Zn$_2$Sc [P6/mmm, no. 191], (11-20) face, 10.7 Å slab; r2SCAN+rVV10; theoretical band gap: 0.00 eV
Al$_4$InAg$_3$La$_2$ [P-4m2, no. 115], substitutional Mg on the Ag site (Mg$_\text{Ag}$) (5-fold site), substituted fraction x = 1/12; DFT-PBEsol; density of states within about 0.4 eV of the Fermi level: 0.466 states/eV per atom
Ga$_2$Mg$_3$GeO$_8$ [Cm, no. 8], neutral missing O atom (V$_\text{O}$) (site 8 of 8), 28-atom supercell; DFT-r2SCAN; theoretical widest gap near the Fermi level: 1.276 eV; theoretical gap between filled and empty levels: 0.879 eV
TiMoTe$_4$ [P-6m2, no. 187]; r2SCAN+rVV10; lattice constant a: 3.646 Å; lattice constant c: 14.01 Å
B8 aluminum arsenide; OFR2; density of states within about 0.4 eV of the Fermi level: 0.208 states/eV per atom
D03 GaFe$_3$, substitutional Au on the Fe site (Au$_\text{Fe}$) (next to 4 Fe and 4 Ga), substituted fraction x = 1/24; DFT-PBEsol; density of states within about 0.4 eV of the Fermi level: 0.895 states/eV per atom; spin polarisation near the Fermi level: -23.70 %; net spin moment of the cell: 45.38 μB; largest spin moment on one atom: 2.449 μB
Ga2Al5PAs6 [Cm]; DD-r2SCANH; theoretical widest gap near the Fermi level: 2.197 eV; theoretical gap between filled and empty levels: 2.197 eV
PdKRbC$_2$ [P3m1, no. 156], substitutional B on the C site (B$_\text{C}$) (site 2 of 2), substituted fraction x = 1/12; DFT-HSE06 (remark: doubtful); theoretical widest gap near the Fermi level: 1.316 eV; net spin moment of the cell: 1 μB; largest spin moment on one atom: 0.265 μB
Zr5Mo [P4/mmm]; DFT-r2SCAN; volume: 21.8 Å³/atom
magnesium orthosilicate [Cmc2$_1$, no. 36], substitutional Ga on the Si site (Ga$_\text{Si}$), substituted fraction x = 1/6; LMBJ; net spin moment of the cell: 1 μB; largest spin moment on one atom: 0.297 μB
VNbO$_5$ [P-1, no. 2]; DFT-r2SCAN; mean distance from V to its 6 nearest neighbours: 1.905 Å
HfTaTe [P4/nmm]; r2SCAN+D3(BJ); volume: 22.7 Å³/atom
ilmenite-type VCuO$_3$ [R-3, no. 148], substitutional Sr on the vanadium site (Sr$_\text{V}$), substituted fraction x = 1/8; rMS-RPBEl; net spin moment of the cell: 3 μB; largest spin moment on one atom: 0.431 μB
Zr5Se4 [I4/m], (110) surface, 21.9 Å film; DFT-r2SCAN; mean distance to the nearest neighbour: 2.768 Å; distance between the film's outermost nuclei: 19.55 Å; shortest distance between two atoms: 2.733 Å
NiIrCr [P2$_1$/m, no. 11], (010) face, 8.3 Å slab; vdW-DF-cx; density of states within about 0.2 eV of the Fermi level: 1.009 states/eV per atom
RhIrHfSc [F-43m, no. 216], neutral Ir on the Hf site (Ir$_\text{Hf}$), 32-atom supercell; DFT-r2SCAN; density of states within about 0.4 eV of the Fermi level: 0.558 states/eV per atom
Co$_2$BaF$_6$ [P-31m, no. 162], (11-20) face, 10.6 Å slab; DFT-HSE06; largest spin moment on one atom: 2.727 μB
SnInCu$_6$ [P-6m2, no. 187], substitutional Zn on the Cu site (Zn$_\text{Cu}$) (site 2 of 2), substituted fraction x = 1/18; r2SCAN+SOC; density of states within about 0.4 eV of the Fermi level: 0.264 states/eV per atom
Mn$_5$HfO$_6$ [P-6, no. 174]; DFT-PBEsol (remark: not the ground state); volume: 10.8 Å³/atom
RuScSr$_2$O$_6$ [R-3, no. 148], neutral missing O atom (V$_\text{O}$), 30-atom supercell; DFT-HSE06 (remark: not the ground state); theoretical widest gap near the Fermi level: 0.657 eV; theoretical gap between filled and empty levels: 0.052 eV; net spin moment of the cell: 7 μB; largest spin moment on one atom: 1.697 μB
Ba2OsInO6 [Fm-3m], Sr substituting for Ba, 1 in 8; OFR2 (remark: not the ground state); net spin moment of the cell: 12 μB; largest spin moment on one atom: 1.952 μB
Mg2Au4AgAl [R-3m], neutral Mg-on-Al antisite, 32-atom cell; DFT-r2SCAN; density of states within about 0.4 eV of the Fermi level: 0.244 states/eV per atom
In$_3$CuAg$_3$ [P6$_3$/mmc, no. 194], (10-10) face, 14.4 Å slab; r2SCAN+D3(BJ)-ATM; surface energy: 0.79 J/m2
Hf$_3$SiC [Cmcm, no. 63], (110) face, 9.7 Å slab; DFT-PBEsol; theoretical band gap: 0.00 eV